compound  symmetry  case  functional  remark  result
diamond cubic Si  No. 227  vanadium in an interstitial position, charge +2, spin 3/2, about Td symmetry, nucleus: Si with 4 Si at 2.35 to 2.36 Å, 4.53 Å from the atom with the most spin, mean of 12 alike  DD-PBE0 on HSE06 geometries  -  local spin population from Voronoi analysis 0.000 electrons
low quartz (O2Si)  -  nearest-neighbor H_i–Vac_Si pair, charge +1, spin 1, about C1 symmetry, nucleus: Si with 4 O at 1.61 to 1.62 Å, 3.29 Å from the atom with the most spin  DD-PBE0 on HSE06 geometries  -  local spin population from Voronoi analysis 0.000 electrons
4H-CSi  -  nearest-neighbor Vac_C–Al_Si pair, 4H polytype, charge -2, spin 1/2, on the hexagonal site of Si and the quasi-cubic site of C, about Cs symmetry, nucleus: Si with 3 C at 1.90 to 1.94 Å, with the most spin, mean of 2 alike  DD-PBE0 on HSE06 geometries  -  local spin population from Voronoi analysis 0.239 electrons
hexagonal La2O3  P-3m1  vacancy of La next to a vacancy of O, charge -2, spin 1/2, on the O site with 4 La at a mean 2.39 Å, about Cs symmetry, nucleus: La with 7 O at 2.35 to 2.71 Å, 3.95 Å from the atom with the most spin, mean of 2 alike  DD-PBE0 on HSE06 geometries  -  local spin population from Voronoi analysis 0.001 electrons
beta-N4Si3  -  C_i defect, charge +1, spin 1/2, about C1 symmetry, nucleus: Si with 4 N at 1.70 to 1.73 Å, 2.54 Å from the atom with the most spin  DD-PBE0 on HSE06 geometries  -  local spin population from Voronoi analysis 0.023 electrons
zinc-blende Si0.5Ge0.5  No. 216  Cu_i defect, an ordered alloy, charge 0, spin 1/2, about Td symmetry, nucleus: Ge with 4 Si at 2.40 Å, 4.81 Å from the atom with the most spin, mean of 4 alike  DD-PBE0 on HSE06 geometries  probably depends on the cell's size  local spin population from Voronoi analysis 0.002 electrons
monoclinic HfO2  -  nearest-neighbor N_i–Si_Hf pair, charge 0, spin 1/2, about C1 symmetry, nucleus: Hf with 7 O at 2.03 to 2.36 Å and 1 N at 2.77 Å, 2.77 Å from the atom with the most spin  r2SCAN on HSE06 geometries  this charge is never the stable one  local spin population from Voronoi analysis 0.014 electrons
wurtzite GaN  -  Ge_N defect, charge +2, spin 3/2, about C3v symmetry, nucleus: Ga with 4 N at 1.92 to 1.96 Å, 5.0 Å from the atom with the most spin, mean of 6 alike  HSE06  -  local spin population from Voronoi analysis 0.006 electrons; integrated p spin density inside the atomic PAW sphere 0.005 electrons; d contribution to the site's PAW-sphere spin magnetisation 0.003 electrons
sinoite (N2OSi2)  -  Vac_Si defect, charge +1, spin 1/2, about C1 symmetry, nucleus: Si with 1 O at 1.62 Å and 3 N at 1.72 to 1.73 Å, 4.3 Å from the atom with the most spin  DD-PBE0 on HSE06 geometries  the state is in doubt  local spin population from Voronoi analysis 0.000 electrons
alpha-Ge  -  Vac_Ge defect, at the measured lattice, charge -3, spin 1/2, about C1 symmetry, nucleus: Ge with 3 Ge at 2.49 to 2.54 Å, 3.19 Å from the atom with the most spin  HSE06  probably depends on the cell's size; sensitive to the k-mesh  local spin population from Voronoi analysis 0.126 electrons; N_s↑ − N_s↓ in the atom's PAW sphere 0.038 electrons; integrated p spin density inside the atomic PAW sphere 0.046 electrons; d contribution to the site's PAW-sphere spin magnetisation 0.001 electrons